Calculated properties

Zn4BeS5 [I-4]
functional: r2SCAN
E_b (hydrogenic donor): 49.2 meV
donor Bohr radius: 17.5 Å
effective static dielectric constant seen by a point charge: 8.4

ordered In0.75Al0.25P [I-42m]
functional: r2SCAN
E_b (hydrogenic donor): 12.8 meV
donor Bohr radius: 47.9 Å
effective static dielectric constant seen by a point charge: 11.7